Simulation summary

Q: What does HSE give for the (001) surface of Ag2Sn3Se4 (C2/m) (ending in Ag over Se, from the bulk band edges)?
A: The E_vac − E_VBM is 5.1 eV.

Q: What does r²SCAN+rVV10 give for PdSe2O5(1 1 0) (C2/c) (outermost layer SeO, subsurface 2 O)?
A: The mean of the two principal surface stresses (tension positive) is 0.3 N/m.

Q: What does PBE0 give for Si-site C paired with Si-site Ge in beta-Si3N4 (P6_3/m)?
A: The E(0/1+) - E_VBM is 0.93 eV, the E(1−/0) - E_VBM is 4.52 eV and the E(2−/1−) - E_VBM is 4.57 eV.

Q: What does r²SCAN with HSE06 band edges give for a H self-interstitial in LiMg4Os2H13 (P6_3/mmc) (host decomposition products as atomic reservoirs)?
A: The formation energy E_f of the defect with charge +1 for a Fermi level at the top of the valence band is -1.44 eV and the formation energy E_f of the defect with charge -1 for a Fermi level at the top of the valence band is 4.34 eV.

Task: estimate the r²SCAN+U result for Dy2Co(SO4)2(TeO3)2(0 0 1) (P-1) (outermost layer half a plane of Co, subsurface O, from the bulk band edges) (remark: 4f levels left out).
Answer: EA 2.4 eV

Q: What does r²SCAN+rVV10 give for NiPtBi4 (P2/m)?
A: The exfoliation energy per unit area is 47.4 meV/Å², the E_exfol/atom is 223 meV per atom, the monolayer DOS at EF is 0.56 per eV per atom, the work function of the layer is 4.02 eV and the monolayer thickness excluding van der Waals radii is 2.60 Å.

Task: estimate the r²SCAN with HSE06 band edges result for P-site Ge in CaIn2P2 (P6_3/mmc) (defect formation energy minimized over growth conditions).
Answer: formation energy with the Fermi level at midgap -0.03 eV

Task: estimate the r²SCAN+rVV10 result for WZ InP(11-20) (outermost layer InP, subsurface InP).
Answer: displacement of surface indium atoms away from the middle of the slab -0.45 Å and displacement of surface phosphorus atoms away from the middle of the slab 0.20 Å